Simulation summary

According to r²SCAN+rVV10 with HSE06 band edges, the point defect v_{Ba} in barium aluminum telluride BaAl₂Te₄ (P4/nbm, #125) has a N_unpaired (q = 0) of 0.00, a N_unpaired (q = -1) of 1 and a N_unpaired (q = -2) of 0.00.

According to r²SCAN with HSE06 band edges, the point defect Pb_{Bi} in Rb₂Bi₂(SeO₃)₃F₂ (Cm, #8) (Wyckoff site 2a, x = 0.71, y = 0, z = 0.18) has a N_unpaired (q = +1) of 0.00, a N_unpaired (q = 0) of 1 and a N_unpaired (q = -1) of 0.00.

According to r²SCAN with HSE06 band edges, the point defect As_{Se} in wurtzite BeSe (remark: further charges may be stable) has a N_unpaired (q = 0) of 1 and a N_unpaired (q = -1) of 0.00.

At the r²SCAN with HSE06 band edges level, interstitial N in Be2PN3 (Cmc21) shows a N_unpaired (q = +2) of 1, a N_unpaired (q = +1) of 0.00, a N_unpaired (q = 0) of 1, a N_unpaired (q = -1) of 0.00 and a N_unpaired (q = -3) of 0.00.

At the r²SCAN with HSE06 band edges level, the point defect v_{Nb} in R-Nb₂O₅ (C2/m, #12) shows a N_unpaired (q = +1) of 0.00, a N_unpaired (q = 0) of 1, a N_unpaired (q = -1) of 2, a N_unpaired (q = -2) of 1, a N_unpaired (q = -3) of 0.00 and a N_unpaired (q = -5) of 0.00.

At the r²SCAN with HSE06 band edges level, the point defect v_{O} in bismuth rhodium oxide BiRhO₃ (Pnma, #62) (Wyckoff 8d, x = 0.19, y = 0.54, z = 0.67) shows a N_unpaired (q = 0) of 0.00, a N_unpaired (q = -1) of 1 and a N_unpaired (q = -2) of 0.00.

At the r²SCAN with HSE06 band edges level, V on Mg's site in La3MgAlS7 (P63) (remark: further charges may be stable) shows a N_unpaired (q = +2) of 1, a N_unpaired (q = +1) of 2 and a N_unpaired (q = 0) of 3.

At the r²SCAN with HSE06 band edges level, the point defect As_{S} in NdPS (Pnma, #62) (on the 4c site with fractional coordinates (0.48, 0.25, 0.69)) shows a N_unpaired (q = +1) of 0.00, a N_unpaired (q = 0) of 1 and a N_unpaired (q = -1) of 0.00.

At the r²SCAN with HSE06 band edges level, the point defect S_{O} in molybdenum oxide MoO₃ (Pna2₁, #33) (Wyckoff site 4a, x = 0.2, y = 0.29, z = 0.46) (remark: further charges may be stable) shows a N_unpaired (q = +4) of 0.00, a N_unpaired (q = +3) of 1, a N_unpaired (q = +1) of 1 and a N_unpaired (q = 0) of 0.00.

According to r²SCAN with HSE06 band edges, the point defect Ge_{P} in AlSiP (P3m1, #156) (crystallographic site 1c: x/a = 2/3, y/b = 1/3, z/c = 0.42) has a N_unpaired (q = 0) of 1 and a N_unpaired (q = -1) of 0.00.

According to r²SCAN with HSE06 band edges, the point defect P_{Ge} in CdGeP₂ chalcopyrite has a N_unpaired (q = +1) of 0.00, a N_unpaired (q = 0) of 1 and a N_unpaired (q = -1) of 0.00.

At the r²SCAN with HSE06 band edges level, Co vacancy in CoAsS (Pmn21) (remark: further charges may be stable) shows a N_unpaired (q = -1) of 2 and a N_unpaired (q = -2) of 1.